* tetragonal P4mm PbZr₀.₅Ti₀.₅O₃(001) ferroelectric capacitor with Cu(001) electrodes under short-circuit boundary conditions, 17 cation planes thick, ending in (Zr,Ti)O2, ordered alloy, fcc Cu strained to fit the film, abrupt single-domain model, at the interface that the polarization points away from: r2SCAN+rVV10 (remark: not checked against measurements) surface density of contacts between the film's Ti and the electrode's Cu 12.6 per nm², d_min(Ti_film–Cu_electrode) 2.95 Å, average Ti(film)–Cu(electrode) contact distance 2.96 Å